- orthorhombic MoReSe$_{4}$ (Pmmn, no. 59), nanosheet, 1-layer-thick film: HSE06+D3(BJ) calculated band-gap energy 0.00 eV
- tetragonal Ni$_{5}$GaSe$_{8}$ (I-4m2, no. 119), neutral point defect Va$_{Ni}$ (6-fold site), 28-atom simulation cell, with respect to the elemental phases: HSE06 (remark: doubtful: it includes the strain energy of another functional's geometry) E$_{form}$ 1.69 eV
- tetragonal LaPd$_{4}$Sn$_{2}$ (I4/mcm, no. 140): r2SCAN unit-cell edge length a 8.038 Å, unit cell dimension c 8.670 Å, ρ 9.510 g/cm3, average nearest-neighbor distance 2.755 Å, shortest interatomic distance 2.685 Å
- alpha-P3N5 (C2/c): HSE06 calculated largest energy gap near the Fermi level 5.087 eV, calculated HOMO-LUMO gap 5.087 eV [measured: P3N5 (amorphous): optical gap = 5.1 eV (film, approximate value)]
- monoclinic Zn$_{3}$HgSe$_{2}$Te$_{2}$ (Cm, no. 8): PBEsol CBM effective mass 0.05 m_0
- Ni (111), t$_{film}$ = 6.0 Å: PBEsol electron work function 5.18 eV [measured: work function = 5.22 eV (fcc, single crystal, (111) face, thermionic emission)]
- tetragonal ordered In$_{0.6}$Ga$_{0.4}$Te (100) (I4/mmm, no. 139), t$_{film}$ = 8.6 Å: LDA (remark: doubtful) electronic DOS in a window of about ±0.2 eV centered on the Fermi energy 0.369 states/eV per atom
- monoclinic ordered Cd$_{0.5}$Hg$_{0.5}$Se (010) (Cm, no. 8), t$_{film}$ = 10.8 Å: PBEsol conduction band minimum below the vacuum level 4.72 eV
- La4AgZn2Al (R-3m), (10-10) surface, 4.6 Å film: r²SCAN+SOC electronic DOS in a window of about ±0.2 eV centered on the Fermi energy 1.147 states/eV per atom
- rhombohedral Hf$_{2}$PtNiSi$_{2}$ (11-20) (R3m, no. 160), t$_{film}$ = 8.3 Å: PBEsol specific surface energy 2.34 J/m2
- tetragonal RbCuCl$_{3}$ (100) (I4/mcm, no. 140), t$_{film}$ = 14.1 Å: BEEF-vdW electron work function 6.66 eV
- orthorhombic BeZnTe$_{2}$ (010) (Pna2$_{1}$, no. 33), t$_{film}$ = 8.2 Å: PBEsol conduction band minimum below the vacuum level 3.22 eV
- orthorhombic BaEu$_{2}$NiO$_{5}$ (100) (Immm, no. 71), t$_{film}$ = 3.8 Å: r2SCAN (remark: doubtful: the cell isn't fully relaxed) calculated band-gap energy 0.00 eV
- hexagonal MoSeTe (P6$_{3}$mc, no. 186), nanosheet, layer count 2: HSE06@PBE (remark: doubtful) conduction band minimum below the vacuum level 3.12 eV
- Cu$_{8}$Sb, film with its surfaces parallel to the (110) planes, ≈11-Å-thick layer: HISS electronic DOS in a window of about ±0.2 eV centered on the Fermi energy 0.219 states/eV per atom
- perovskite LuGaO3 (Pnma), (001) surface, 10.3 Å film: HSE06 calculated smallest valence-to-conduction band gap at the same k-point 4.248 eV
- KLiO (Cmce), (010) surface, 9.5 Å film: HSE06 specific surface energy 0.88 J/m2
- tetragonal ScZr$_{9}$In$_{2}$ (P4/mmm, no. 123), point defect Sn$_{In}$, 1-in-4 replacement: r2SCAN substitutional energy -0.43 eV
- Ti3InO (Cmcm), neutral Ti vacancy (14-fold site), 30-atom cell: r2SCAN electronic DOS in a window of about ±0.4 eV centered on the Fermi energy 0.676 states/eV per atom
- monoclinic Pb$_{3}$Se$_{2}$Te (110) (P2/m, no. 10), t$_{film}$ = 3.8 Å: r2SCAN calculated smallest valence-to-conduction band gap at the same k-point 0.563 eV
- Ru2Co3Al5 (P4/mmm), neutral Ru-on-Co antisite (14-fold site), 40-atom cell: PBEsol (remark: doubtful) electronic DOS in a window of about ±0.4 eV centered on the Fermi energy 0.556 states/eV per atom
- monoclinic ordered Mg$_{0.5}$Cd$_{0.5}$Te (010) (C2/m, no. 12), t$_{film}$ = 6.3 Å: r²SCAN+D4+SOC (remark: doubtful: it includes the strain energy of another functional's geometry) specific surface energy 0.66 J/m2
- FeCo6Ni2, (001) film, about 10 Å thick (on the ordered crystal's own axes): HSE06 electronic DOS in a window of about ±0.2 eV centered on the Fermi energy 0.275 states/eV per atom, spin polarisation of the electronic states near the Fermi level -17.05 %, largest local magnetic moment (spin contribution) 3.153 μB
- CuAgZnSiS2Te2 (C2): PBEsol energy relative to the composition-weighted average of Cu$_{2}$ZnSiS$_{2}$Te$_{2}$ and Ag$_{2}$ZnSiS$_{2}$Te$_{2}$ in their Fmm2 forms 3.014 meV per atom
- orthorhombic Co$_{4}$NiAg$_{3}$ (Cmmm, no. 65): PBEsol+DMFT maximum dynamically screened moment of a d shell in the paramagnetic state 1.563 μB, maximum equal-time d-shell moment 1.833 μB, quasiparticle mass renormalisation 6.599
- SrCa5Ga4P8 (C2): HSE06 average distance from Sr to its 6 nearest neighbors 3.012 Å, average distance from Ca to its 6 nearest neighbors 3.035 Å
- PbCdI₄ (C2/m), In substitutional on Cd, 1 in 6: r²SCAN+D3(BJ) (remark: doubtful) net spin magnetisation per cell 0.500 μB, largest local magnetic moment (spin contribution) 0.177 μB
- trigonal HfTiAsP (P-3m1, no. 164), point defect Pb$_{As}$, 1-in-8 replacement: r²SCAN+rVV10 electronic DOS in a window of about ±0.4 eV centered on the Fermi energy 0.368 states/eV per atom
- chalcopyrite ZnGeAs$_{2}$, point defect Fe$_{Ge}$, 1-in-8 replacement: vdW-DF2 net spin magnetisation per cell 4 μB, largest local magnetic moment (spin contribution) 3.131 μB
- rhombohedral Li$_{2}$MnTeO$_{6}$ (R3, no. 146), point defect P$_{O}$ (site 2 of 2), with 8.33% phosphorus: HSE06 (remark: doubtful) calculated largest energy gap near the Fermi level 0.489 eV
- tetragonal ordered CdSe$_{0.5}$S$_{0.5}$ (P-4m2, no. 115): r2SCAN mean atomic volume 27.2 Å³ per atom
- triclinic AuSbS$_{2}$ (P-1, no. 2): PBEsol ΔH$_{f}$ -0.12 eV/atom